Simulation summary

Task: estimate the DD-RSH-CAM result for an iron substitutional on gallium (Fe_Ga) in alpha-GaN.
Answer: full width at half maximum of the emission band at 300 K for hole capture at charge -1 0.55 eV

Q: What does r2SCAN with HSE06 band edges give for a lithium substitutional on calcium (Li_Ca) in monoclinic Ca₅O₆Sr (C2/m) (site 4h at 0 0.17 0.5) (remark: further charges may be stable)?
A: The photoluminescence linewidth at 300 K for recombination of a conduction-band electron with the defect in charge state 0 is 0.61 eV.

Q: What does HSE06 hybrid DFT give for a silver substitutional on titanium (Ag_Ti) in rutile (O₂Ti)?
A: The full width at half maximum of the emission band at 300 K for hole capture at charge -3 is 0.60 eV.

Task: estimate the r2SCAN with HSE06 band edges result for W on Sb's site in BiSb3O9 (P21/m) (site 2a at 0 0 0).
Answer: full width at half maximum of the emission band at 300 K for hole capture at charge 0 0.60 eV

Q: What does r2SCAN with HSE06 band edges give for an antimony substitutional on tin (Sb_Sn) in monoclinic F₇SnY (P2₁/c) (remark: further charges may be stable)?
A: The full width at half maximum of the emission band at 300 K for hole capture at charge -1 is 0.86 eV.

Task: estimate the r2SCAN with HSE06 band edges result for an arsenic substitutional on sulfur (As_S) in orthorhombic S₅Th₂ (Pbcn) (site 8d at 0.1 0.4 0.15) (remark: further charges may be stable).
Answer: photoluminescence linewidth at 300 K for recombination of a conduction-band electron with the defect in charge state 0 0.35 eV

Q: What does r2SCAN with HSE06 band edges give for a magnesium substitutional on lithium (Mg_Li) in orthorhombic Li₂O₂Pd (Immm) (remark: further charges may be stable)?
A: The full width at half maximum of the emission band at 300 K for hole capture at charge 0 is 0.58 eV.

Q: What does r2SCAN with HSE06 band edges give for interstitial O in YSc3O6 (P21/m) (remark: further charges may be stable)?
A: The photoluminescence linewidth at 300 K for recombination of a conduction-band electron with the defect in charge state -1 is 0.78 eV.